First-principles data

With r2SCAN with HSE06 band edges, we obtain for an O(i) center in orthorhombic perovskite YCoO3 (in equilibrium with the host's decomposition products) (remark: further charges may be stable) a formation energy with Fermi level in mid gap of 3.53 eV.

Calculations on Pr on Ag's site in AgInGeTe4 in I-4 (in the growth that favours it most) with r2SCAN+rVV10 with HSE06 band edges (remark: further charges may be stable) yield a formation energy with Fermi level in mid gap of 2.70 eV.

Calculations on a Na(Ba) center in Ba2Sn in #62 (Wyckoff position 4c at (0.15, 0.25, 0.58), growth conditions giving the defect its lowest formation energy) with r2SCAN with HSE06 band edges yield a formation energy with Fermi level in mid gap of 0.20 eV.

With r2SCAN+rVV10 with HSE06 band edges, we obtain for a V(Se) center in 2H β-GaSe (under the most favorable growth conditions for the defect) a formation energy with Fermi level in mid gap of 1.73 eV.